At the HSE06 level, an As vacancy near where Al₂O₃ meets the cation-terminated (001) face of In₀.₅Ga₀.₅As (In₀.₅Ga₀.₅As side of interface 2 between the lower cation-terminated In₀.₅Ga₀.₅As(001) surface and Al₂O₃, depth 7.9 Å, site bonded to 2 Ga and 2 In) (remark: one site in one model; one charge is only metastable; includes a wider rearrangement of the stack; this method missed its lab check; includes rebonding) shows a vertical charge transition level above the In₀.₅Ga₀.₅As VBM (charge -2 → -1) of 0.62 eV, an E_relax after vertical transition (-2 → -1) of 0.50 eV and a 1D configuration coordinate offset ΔQ, charge states -1/-2 of 9.8 amu^½ Å.